Computed values

Compound  Space group  Case  Method  Remark  Relaxation energy (charge -1, from the geometry of charge 0) [eV]  Huang Rhys factor (charge -1, from the geometry of charge 0)
monoclinic HfO2  P2_1/c  point defect Te_O, O site type: 3 × Hf at mean 2.08 Å, spin polarization 0 μB at q = 0 and 1 μB at q = -1  HISS  from an extrapolated curve; such values missed their lab check  0.80  23